Calculated properties

[r²SCAN] AuPdFe2 (space group Pmma): formation energy = 0.0 eV per atom
[r²SCAN] MgBeAl3BO8 (space group Pmn21): formation energy = -3.1 eV per atom
[r2SCAN0] SnCa8Ba7O16 (space group Pmn21): formation energy = -2.8 eV per atom
[r²SCAN] Nb2Ru2LaSrBa2O12 (space group P42/nnm): formation energy = -2.7 eV per atom
[r²SCAN] CoAlO3 (space group R3c): formation energy = -2.3 eV per atom
[HSE06] HfPb3O8 (space group Cmmm): formation energy = -1.4 eV per atom
[r²SCAN] ThTiN2 (space group Pnma): formation energy = -1.8 eV per atom
[r²SCAN] Nb3MnO6 (space group C2/m): formation energy = -2.5 eV per atom